interface of InP with In0.25Al0.125Ga0.625As, pseudomorphic on InP(110); HSE06 + SOC; electron barrier from the first layer into the second: -0.188 eV; hole barrier from the first layer into the second: -0.455 eV; calculated first layer's gap: 1.384 eV; calculated second layer's gap: 0.741 eV
I-4 Cu2ZnSnS4(100) on C2/c Y2MoO6(100); r2SCAN+rVV10 with HSE06 band edges; valence offset (film less substrate): 1.66 eV; conduction offset (film less substrate): -0.34 eV